First-principles data

| Crystal | Case | Functional | Remark | Result |
|---|---|---|---|---|
| interstitial H in a stack of monoclinic HfO2(010) between TiN(001) electrodes | 1.7 Å from the electrode's outer plane at interface 1, 9.4×10¹³ per cm² | LAK | one site in one model; includes another atom's leaving its site; includes a wider rearrangement of the stack; not checked against measurements | formation energy at the electrode's Fermi level (against H2 molecules) -1.94 eV |
| O interstitial in a TiN(001)/amorphous ZrO2/TiN(001) stack with 5.2 additional O per nm² | located in the electrode at a distance of 2.3 Å from interface #1, areal concentration 8.6×10¹³ cm⁻² | DFT (r2SCAN) | one site in one model; the defect moves or rebonds away from this site; includes a wider rearrangement of the stack; not checked against measurements | formation energy at the electrode's Fermi level (against O2 molecules) -0.20 eV |
| interstitial O in a stack of amorphous SiO2 between W(110) electrodes with 1.8 more O per nm² | 2.0 Å from the electrode's outer plane at interface 2, 8.8×10¹³ per cm² | hybrid DFT (HSE06) | one site in one model; not checked against measurements | formation energy at the electrode's Fermi level (against O2 molecules) -3.80 eV |
| V_O in an Mo(110)/a-Al2O3/Mo(110) stack with 6.2 extra O atoms per nm² | within the amorphous Al2O3 layer, d = 8.2 Å from the electrode's outermost plane, interface 1, 3 Al neighbours, 8.9×10¹³ cm^-2 | LAK | one site in one model; only metastable here; not checked against measurements | formation energy at the electrode's Fermi level (against O2 molecules) 6.82 eV; scavenging energy to move this site's O into the electrode (negative if favourable) (between the electrode's inner atoms) 5.80 eV; energy to move this site's O to the nearer interface (negative if favourable) 2.17 eV |
| Si substituting for Hf in a TaN(001)/monoclinic HfO2(001)/TaN(001) stack | 2.5 Å from the outermost atomic plane of the electrode at interface 1, coordinated by 1 N and 6 O, 7.5×10¹³ cm⁻² | DFT-PBEsol | one site in one model; includes a wider rearrangement of the stack; not checked against measurements | formation energy at the electrode's Fermi level (against Si and hcp Hf) 3.29 eV |
| Al on Hf's site in a stack of orthorhombic Hf0.5Zr0.5O2 between TiN(111) electrodes with 5.6 more O per nm² | 3.1 Å from the electrode's outer plane at interface 1, in the orthorhombic Hf0.5Zr0.5O2, at a site bonded to 7 O, 6.3×10¹³ per cm² | DFT (r2SCAN) | one site in one model; not checked against measurements | formation energy at the electrode's Fermi level (against fcc Al and hcp Hf) 0.89 eV |
| H_O in the W(110)/m-HfO2(010)/W(110) stack | 1.5 Å from the outermost atomic plane of the electrode at interface 1, coordinated by 1 Hf and 2 W, 9.4×10¹³ cm⁻² | DFT-PBEsol | one site in one model; includes another atom's leaving its site; not checked against measurements | formation energy at the electrode's Fermi level (against H2 molecules and O2 molecules) 3.54 eV |
| Al on W's site in a stack of orthorhombic Hf0.5Zr0.5O2 between W(001) electrodes with 6.0 more O per nm² | at interface 1, in the electrode monolayer next to the oxide, with 2 O–defect and 6 W–defect bonds, 7.5×10¹³ cm⁻² | LAK | one site in one model; far spins add noise; not checked against measurements | formation energy at the electrode's Fermi level (against fcc Al and bcc W) -1.29 eV |